DFT results

copper (Fm3̄m, #225), pair of substitutional fluorine (replacing copper) and interstitial nitrogen atoms, 108-atom host supercell by PBEsol on rescaled r2SCAN geometries (remark: not checked against measurements; only an order of magnitude, with no vibrational entropy) -> common logarithm of the equilibrium pair formation constant at 100 °C (pairs over the product of unbound solutes, each normalised per host atom, at infinite dilution) 4.0, common logarithm of the equilibrium pair formation constant at 400 °C (pairs over the product of unbound solutes, each normalised per host atom, at infinite dilution) 2.4